Calculated properties

## alpha-Al2O3, Hf-Zn pair (Hf_Al–Zn_Al), charge -1, spin 1/2, about C1 symmetry, nucleus: Zn with 6 O at 1.91 to 2.25 Å, part of the defect, 2.82 Å from the atom with the most spin
HSE results
remark: the isotropic part lacks core polarization
smallest-magnitude principal value of the ⁶⁷Zn hyperfine tensor: 1.93 MHz
⁶⁷Zn principal hyperfine coupling constant (intermediate in magnitude): 2.17 MHz
principal component of A(⁶⁷Zn) with the largest absolute value: 3.34 MHz